First-principles data

- GaAu6Li2 (P4_2/mnm): DFT (r2SCAN) shear modulus 30 GPa, elastic modulus (E) 82 GPa
- Cu3BaO4 (Pm-3n): r²SCAN+U percentage of the positive CTE contribution offset by negative-Grüneisen modes at 300 K (r2SCAN+U) 0.00 %, fully quasiharmonic direction-averaged coefficient of linear thermal expansion at 300 K (r²SCAN+U) 15.9 ppm/K, r2SCAN+U thermoelastic relaxation strength Δ at 300 K 26.48 parts per thousand